DFT (r2SCAN) predicts that a-InGaZnO (In:Ga:Zn = 3:2:1) with one O atom replaced by N (charge q = 0, N bound to two Ga atoms at 1.89 and 1.92 Å and one In atom at 2.34 Å) (remark: a learned potential made the glass) has an AIM charge q(N) of that atom of -1.21 e.
DFT (r2SCAN) gives substitutional N on the O site in amorphous In-Zn-O (In:Zn = 5:1) (charge 0, with N bonded to In at 2.10 Å, In at 2.14 Å, In at 2.20 Å, In at 2.39 Å) (remark: a learned potential made the glass) an AIM charge q(N) of that atom of -1.19 e.
DFT (r2SCAN) gives a-InGaZnO (In:Ga:Zn = 5:1:3) with one O atom replaced by N (charge 0, with N bonded to Ga at 1.96 Å, Zn at 2.03 Å, In at 2.27 Å, In at 2.31 Å) (remark: a learned potential made the glass) an AIM charge q(N) of that atom of -1.29 e.
DFT (r2SCAN) gives N on O's site in amorphous InGaZnO4 (cooled at 270 K/ps) (charge 0, with N bonded to Ga at 1.90 Å, In at 2.16 Å, In at 2.21 Å) (remark: a learned potential made the glass) an AIM charge q(N) of that atom of -1.12 e.